Compound  Case  Theory  Remark  Na–B bond-stretching force constant k (3 closest B among the neighbours of Na and of its original site) [eV/Å²]  Na–As bond-stretching force constant k (3 closest As among the neighbours of Na and of its original site) [eV/Å²]  Stretching constant k(Na–As) for the 4th–6th nearest As among atoms neighboring Na or its starting site [eV/Å²]  Na–As bond-stretching force constant (7th closest As atom among the neighbours of Na and of its original site) [eV/Å²]
cubic AsB  Na_{B}, -2 charge state, Na relaxes to an interstitial-like position next to the vacated site  HSE06  from a small supercell, whose images affect the defect strongly; rough, as a distortion around the defect is nearly unstable  3.4  8.9  2.7  0.1